Computed values

| Crystal | Case | Theory | Remark | BE(Cu 2p3/2) relative to the Fermi edge with single-line experimental calibration [eV] | ΔEB(Cu 2p3/2) relative to the substrate line [eV] | Cu 2p3/2 core-level shift excluding final-state screening, relative to the same line of the substrate [eV] | Cu 2p3/2 final-state shift vs. the substrate line [eV] |
|---|---|---|---|---|---|---|---|
| bare Cu(111) surface | surface Cu atom (bonded to 9 Cu, and to Cl of the adsorbate; level with the adsorbate-free surface's top heavy atom; one of 3 alike) beside the adsorbed product of the step SiH2Cl2 → SiH2Cl* + Cl*, θ = 1.14 nm⁻² | r2SCAN ΔSCF on r2SCAN+rVV10 geometries | its lab check passed, but had no case like this; the product may have lower forms | 932.60 | -0.21 | -0.35 | 0.14 |